Computed values

InAl$_3$AsP$_3$ (R3m, rhombohedral) / rMS-RPBEl (remark: doubtful: it includes the strain energy of another functional's geometry) / ΔE$_f$ -0.5 eV per atom
Ag8Al (I4/mmm) / DFT-HSE06 / ΔE$_f$ 0.0 eV per atom
Sr$_2$Ca$_4$Te$_5$Se (C2/m, monoclinic) / MS0 / ΔE$_f$ -1.8 eV per atom
Na3YO3 (Pm-3m) / DFT-r2SCAN / ΔE$_f$ -2.4 eV per atom
CuV2O6 (P-1) / DFT-HSE06 / ΔE$_f$ -2.0 eV per atom
YAuZnIn (F$\bar{4}$3m, cubic) / PET-OMAD-S (machine-learned potential) / ΔE$_f$ -0.6 eV per atom
Ca2O5I (C2) / DFT-HSE06 / ΔE$_f$ -1.6 eV per atom
Ti$_3$PtZn$_2$ (P$\bar{3}$m1, trigonal) / optB86b-vdW / ΔE$_f$ -0.4 eV per atom
CaZnSbH (R$\bar{3}$m, rhombohedral) / DFT-r2SCAN / ΔE$_f$ -0.6 eV per atom
SrGa$_2$O$_4$ (strontium gallate) (P2$_1$/m, monoclinic) / DFT-PBEsol / ΔE$_f$ -2.3 eV per atom
chalcopyrite silver aluminum selenide / DFT-r2SCAN / ΔE$_f$ -0.7 eV per atom
ZrVCu$_2$Ge$_4$ (P4mm, tetragonal) / DFT-PBEsol / ΔE$_f$ -0.4 eV per atom